Calculated properties

ωB97M-V//ωB97X-D3(BJ) predicts that gaseous Ni(CO)2(OH2) (name: aquadicarbonylnickel) (remark: not checked against measurements; the double hybrid and the other functionals disagree) has an adiabatic electron affinity (the anion is in loosely held pieces) of 0.40 eV and an anion vertical detachment energy (the anion is in loosely held pieces) of 1.10 eV.

PBEsol (partly with r2SCAN force constants) + T-matrix and Boltzmann transport gives a vanadium dopant on an aluminum site in AlN (q = +2, defect density 1×10²⁰ cm⁻³, without phonon-carrier scattering) (remark: the same calculation in r2SCAN missed its lab check on dopants that give free carriers; the defect's scattering is probably a little low) a mean phonon-defect scattering rate from the force-constant change alone (2 THz) of 0.21 ns⁻¹, a mean phonon-defect scattering rate from the force-constant change alone (3 THz) of 1.0 ns⁻¹, a mean phonon-defect scattering rate from the force-constant change alone (4 THz) of 2.9 ns⁻¹, a mean phonon-defect scattering rate from the force-constant change alone (6 THz) of 15 ns⁻¹, a mean phonon-defect scattering rate from the force-constant change alone (8 THz) of 47 ns⁻¹ and a mean phonon-defect scattering rate from the force-constant change alone (12 THz) of 90 ns⁻¹.

HSE06 ΔSCF on r2SCAN geometries gives Sn on Si's site next to interstitial H in alpha-quartz SiO2 in P3221 (charge -1, atom: O with 1 Si at 1.58 Å and 1 Sn at 2.08 Å, 1.7 Å from the defect) (remark: such values missed their lab check) a core-level O 1s binding-energy shift (relative to the perfect crystal) of -3.15 eV.

rev-vdW-DF2//r2SCAN+rVV10 predicts that the reaction O(surface) + 1/2 S2(g) → S(surface) + 1/2 O2(g) on pristine m-ZrO2(-111) after substitution of S for 3.0 O/nm² (cell area 1.33 nm²) (remark: not checked against measurements) has a mean reaction energy (from zero up to this coverage) of 1.58 eV.

rev-vdW-DF2 with spin-orbit coupling gives monolayer MoS2 supported by a polar CuInP2Se6 monolayer (2×2 stacked on 1×1, lattice mismatch accommodated by straining the polar layer, polarized away from MoS2 with its Cu on the far side) (remark: not checked against measurements) a valence band offset (MoS2's edge minus the polar layer's) of -0.310 eV, a valence band edge of MoS2 relative to the vacuum below the polar layer of -5.659 eV, a conduction band offset (MoS2's edge minus the polar layer's) of 0.404 eV and a conduction band edge of MoS2 relative to the vacuum below the polar layer of -3.980 eV.

scalar-relativistic PBE0 predicts that a single gas-phase pair of neutral Na and Cl atoms (head-on approach along the lowest potential curve found, at the stated c.m. energy) (remark: not checked against measurements) has a distance of closest approach (at 1000 eV) of 0.3827 Å and a distance of closest approach (at 3000 eV) of 0.2336 Å.

PBE0-D3(BJ)//ωB97X-D3(BJ) predicts that the gas-phase dissociative electron attachment e⁻ + Ir(Me-amd)(CO)2 → Ir(CO)2 + Me-amd⁻ (Me-amd: N,N'-dimethylacetamidinato) (remark: not checked against measurements) has a thermochemical threshold energy at 0 K of 2.76 eV.

r2SCAN+rVV10//rev-vdW-DF2 predicts that the bond scission of adsorbed CH3NHC that gives CH3NC* and H* on cobalt (0001) (remark: not checked against measurements) has a reaction energy (each species adsorbed separately) of -0.02 eV.

r²SCAN predicts that one impact of a neutral 25 eV Ar atom on Si(100)-(2×1), with one Br on each dimer atom (incident along the normal, on a line that passes 0.93 Å from Br 2.1 Å above the top and 0.70 Å from Si at the top, slab at 0 K, at the moment of the greatest force on the projectile) (remark: not checked against measurements; one trajectory, not a mean) has a potential energy (relative to the slab at rest and the projectile far away) of 13.16 eV.

HSE06 ΔSCF on r2SCAN geometries gives an oxygen interstitial in MgO (charge 0, atom: O with 1 O at 1.43 Å and 3 Mg at 1.92 Å, part of the defect) (remark: such values missed their lab check) a core-level O 1s binding-energy shift (relative to the perfect crystal) of 2.11 eV.

rev-vdW-DF2 gives the bond scission of adsorbed CNH2 that gives CNH* and H* on copper (111) a N-H distance in the transition state (breaking bond) of 1.45 Å, a magnitude of the transition state's imaginary frequency (rigid slab) of 1444 cm-1, a net Bader charge on the adsorbate in the transition state of -0.45 e and a zero-point correction to the forward barrier of -0.23 eV.

HSE06 predicts that a Ga DB backed by three N atoms near the interface of SiO2 with the polar faces of Al0.25Ga0.75N (depth 0.5 Å in Al0.25Ga0.75N from interface 1 between metal-polar (0001) Al0.25Ga0.75N and SiO2) (remark: one site in one model) has a net spin moment (charge state 0) of 1 μB, a length of the Ga atom's shortest bond, to N (charge state 0) of 2.014 Å, an intrinsic atomic orbital (IAO) charge of the Ga atom (charge state 0) of 0.63 e and a largest Hirshfeld spin of one atom, on Ga (charge state 0) of 0.51 μB.

RPBE//rev-vdW-DF2 gives the breakup of surface-bound CCHCHC into adsorbed CHCHC and a C adatom on the (111) face of iridium already carrying 3.9 oxygen atoms per square nanometer (A = 1.03 nm²) an activation barrier from the adsorbed reactant of 1.75 eV, a reverse activation barrier from the separately adsorbed products of 0.83 eV and an energy of the transition state less that on the clean surface, both relative to the gas of 0.59 eV.

PBEsol predicts that Al_ad on Al-terminated C2/m CuAl(110) (ideal cleavage, energetically preferred termination, indexed in the cell with β = 125°) (remark: the same calculation in r2SCAN missed its lab check on pure metals' adatoms; this ideal face wouldn't be stable in equilibrium; the path runs obliquely to this direction) has a migration barrier (along [1-10]) of 0.52 eV and a migration barrier (across [1-10]) of 0.52 eV.

CCSD(T)//ωB97X-D3(BJ) predicts that dissociative electron attachment to gas-phase Zn(CF3) giving CF3⁻ and Zn (remark: not checked against measurements) has a thermochemical threshold energy at 0 K of -1.01 eV.

LDA predicts that wurtzite AlN with Lu on 8.33% of the cation sites ((0001) film at 0% biaxial strain, one quasi-random Al44Lu4N48 cell) (remark: not checked against measurements) has a lattice constant a of 3.140 Å and a lattice constant c of 4.974 Å.

r²SCAN gives fluorite-type NbH2 in Fm-3m (r2SCAN structure) a product ρλ of resistivity and mean free path (constant mean free path) of 8.15 ×10⁻¹⁶ Ω m².

HISS predicts that a Si dangling bond (backed by two Si and one Ge, a centre of the Pb family) near the interface of SiO2/Si0.75Ge0.25(001) strained to Si (distance from interface 1 into the Si0.75Ge0.25: 0.9 Å) (remark: one site in one model; shallow levels aren't counted) has a stable charge with the Fermi level at the VBM of Si0.75Ge0.25 of 0.00 e and a stable charge with the Fermi level at the CBM of Si0.75Ge0.25 of -1 e.

r2SCAN + transition-state theory with a kT/h prefactor gives a •N≡Ga3 center near the interface of Al2O3 on Al0.25Ga0.75N(0001) (1.0 Å into the Al0.25Ga0.75N from interface 2, the N face, (000-1), of Al0.25Ga0.75N against Al2O3, total charge 0, reaction: N-H + H′2 → N-H′ + HH′) (remark: one path at one site in one model; not checked against measurements) a log10 of the zero-point-corrected forward rate per second (at 125 °C) of -10.4, a log10 of the zero-point-corrected forward rate per second (at 400 °C) of -0.7, a log10 of the zero-point-corrected reverse rate per second (at 125 °C) of -10.4 and a log10 of the zero-point-corrected reverse rate per second (at 400 °C) of -0.7.

HSE06 predicts that a vacancy of N next to interstitial H in wurtzite GaN in P63mc (net spin 0 μB at charge +2 and 1 μB at charge +1) (remark: one charge is never the lowest (negative U); from an extrapolated curve; such values missed their lab check) has a relaxation energy (charge +1, from the geometry of charge +2) of 1.00 eV.

PBEsol on r2SCAN geometries gives the GSFE-curve midpoint (u/b = 0.5, b = 1/6[11-2]) on (111) in random fcc Au0.5Pd0.5 (segregation not included) (remark: not checked against measurements) a generalized stacking fault energy of 187 mJ/m².

scalar-relativistic PBE0 predicts that an isolated pair of neutral Ca and Kr atoms (lowest electronic state found, relative to the separate atoms) (remark: not checked against measurements) has an interaction energy (0.25 Å apart) of 7857.6 eV, an interaction energy (0.3 Å apart) of 5135.1 eV, an interaction energy (0.35 Å apart) of 3561.2 eV, an interaction energy (0.4 Å apart) of 2549.7 eV, an interaction energy (0.45 Å apart) of 1800.2 eV and an interaction energy (0.5 Å apart) of 1304.8 eV.

r2SCAN+rVV10 gives a gain peak (mostly the scissor of CH2 bonded to C and Zn) in the infrared difference spectrum (after less before, reacting groups only, field normal to the surface, 20 cm-1 line width) of the step O-H* + ZnEt2 → O-ZnEt* + C2H6 on hydroxyl-terminated monoclinic HfO2(-111) with 2.3 terminal and 2.3 bridged OH per nm² (simulation cell of 1.3 nm²) (remark: not checked against measurements; the product may have lower forms) an infrared intensity gained (per cell, as that of one line of the same height) of 1.5 km/mol.

HSE06 gives Cu on W's site in 2H-WS2 in P63/mmc (with the pure elements as reservoirs) (remark: a hybrid suits this metal reservoir poorly; not checked against measurements) a formation energy with Fermi level in mid gap of 5.85 eV, a most stable charge with Fermi level in mid gap of -1 e, a formation energy with Fermi level at valence band top (charge 0) of 6.06 eV and a formation energy with Fermi level at valence band top (charge -1) of 6.65 eV.

RPBE//rev-vdW-DF2 predicts that O2 adsorbed on the Si-terminated HfSi(210) surface (b < c < a) (remark: the same calculation in rev-vdW-DF2 missed its lab check on binding energies; some starts fell apart, so it may be short-lived) has a harmonic free energy of adsorption at 10 Pa (200 °C) of -0.88 eV, a harmonic free energy of adsorption at 10 Pa (300 °C) of -0.64 eV and a harmonic free energy of adsorption at 10 Pa (400 °C) of -0.41 eV.

r2SCAN-D4//ωB97X-D3(BJ) gives the dissociative attachment process e + GaClI2 → I + GaClI⁻ in the gas phase (remark: not checked against measurements) a thermochemical threshold energy at 0 K of -0.20 eV.

r2SCAN+rVV10 gives the reaction Si-H + NH3 → Si-NH2 + H2 of one molecule with one Si-H bond in a-SiCN:H (21 at.% H, Si46N32C26H28) (at one 1.48 Å bond picked as typical, with the attacked Si bonded to 1 H, 1 N and 2 C, and the leaving H to 1 Si, at the transition state) (remark: the glass is a bond-switching model) an imaginary wavenumber with the rest of the glass held still of 999 cm-1, a distance from the attacked Si to the leaving H of 1.74 Å, a distance from the attacked Si to the molecule's N of 1.85 Å, a distance from the molecule's N to the transferred H of 1.54 Å and a distance from the leaving H to the transferred H of 0.92 Å.

ωB97M-V/SMD//B3LYP-D4 predicts that SiH(GeH3)(OH)-GeH3 in an aqueous medium (before reaction begins at the bond denoted by the dash) has a Si-Ge Wiberg bond order (bond to the leaving group) of 0.95, an intrinsic atomic orbital charge on the central Si of 0.78 e, an intrinsic atomic orbital charge on the leaving Ge of 0.18 e, a HOMO energy of -9.087 eV and a LUMO energy (may be a diffuse state) of 0.900 eV.

r2SCAN+rVV10 predicts that a surface Si atom (bonded to 5 N; 3.0 Å below the adsorbate-free surface's top heavy atom) beside reacted benzaldehyde (inserted into a surface Si-N bond) on amorphous Si3N4 (NH2: 4.3 nm⁻², NH: 4.3 nm⁻²) (θ = 0.86 nm⁻²) (remark: one small patch, and a learned potential made the glass; the surface is metastable, as it has a lower form; other products may be lower) has a shortest bond length Si-N of 1.75 Å and a longest bond length Si-N of 2.13 Å.

rev-vdW-DF2 gives CH2CC adsorbed on N-terminated ε-TaN(10-11) a net Bader charge on the adsorbate of -1.46 e, a work function change on adsorption (one adsorbate per 1.12 nm²) of 0.26 eV and a highest harmonic wavenumber of the adsorbate of 3046 cm-1.

RPBE on r2SCAN geometries predicts that an Ru atom dissolved interstitially in amorphous Ta50C25N25 (geometry-optimized from the largest cavities, site average) (remark: not checked against measurements; a learned potential made the glass; the glass settled further at some sites) has a solution energy (against bulk Ru) of 0.44 eV.

HSE06 (relaxed in HSE06) gives oxygen vacancy in amorphous indium–gallium–zinc oxide (In:Ga:Zn atomic ratio 4:1:1) (electron chemical potential at the CBM, ½O2 as the reservoir) (remark: a learned potential made the glass; not checked against measurements) a standard deviation over samples of the formation energy at the most stable site (charge +2) of 0.33 eV and a standard deviation over samples of the formation energy at the most stable site (charge 0) of 0.16 eV.